Simulation summary

[PET-OMat-S (machine-learned potential)] Ni2Cu4SnSb7 in Pm: E_f = 0.0 eV/atom